Computed values

InGa3P3Sb (P3m1); HISS; calculated minimum vertical band gap 0.555 eV
cubic TaNiCu4 (No. 216); HSE06; incompressibility 179 GPa
Ba2Cu2STeSe (Cm); PET-OMAD-S (machine-learned potential); transverse acoustic velocity vT in polycrystalline form 1.829 km/s; Debye temperature from elastic constants 207.8 K
orthorhombic HfTiCSi (No. 31); PET-MAD-S 1.6 (machine-learned potential) (remark: doubtful: it relaxed to a cell whose proportions differ from the given one's by over 8%; without LO-TO splitting); highest Γ-point phonon frequency 615 cm^-1